r2SCAN+rVV10 run on bare Si(100), with buckled dimers (p(2×2)), reaction ZrCl4 → ZrCl3* + Cl* (dissociative adsorption), 1.18 nm² cell (remark: its k-points omit Γ, so the gap may be too wide) finished: pre-reaction HOMO level of the slab relative to E_vac = -5.35 eV, slab ε_LUMO referenced to the vacuum level (before reaction) = -4.90 eV
r2SCAN+rVV10 run on (101)-oriented SiO2 in the alpha-cristobalite phase with 4.9 surface F atoms per nm², etch step (*O)2SiF2 + CH3F(g) → (*O)SiF3 + *OCH3 (CH3F breaking the Si-O back bond; once the site has reacted with 1 HF), 1.63 nm² supercell finished: E_HOMO (slab, before reaction, vs. vacuum) = -9.26 eV, position of the slab's lowest empty level prior to reaction, with the vacuum level set to zero = -2.27 eV, change in outward dipole moment per cell from the initial surface to the transition state = 0.29 e Å